## rhombohedral TaAl5 (No. 155)
LDA results
near-Fermi-level density of states (DOS, window half-width ≈ 0.2 eV): 0.213 states/eV per atom

## PbGe3Te4 (R3m), at 3 GPa
MS2 results
mean atomic volume: 26.5 A^3/atom

## monoclinic GeTl2S4 (No. 12)
r2SCAN results
near-Fermi-level density of states (DOS, window half-width ≈ 0.2 eV): 0.153 states/eV per atom

## rhombohedral VS2H (No. 160), uniaxial strain ∥ [1-100]: +3%
rVV10 results
m_h* (harmonic average over directions): 2.454 m_0
strain energy E_s: 6.378 meV atom⁻¹
tension-positive uniaxial stress: 4.890 GPa